Within PBEsol, randomly placed Al atoms on Lu sites in Al3Lu (space group Pm-3m) (5.8 per 100 lattice sites, or 23% of the Lu sites) is found to have a typical distance from Lu to the nearest Lu of 4.10 Å, a typical distance from Lu to the nearest Al of 2.91 Å and a typical distance from Al to the nearest Al of 2.86 Å.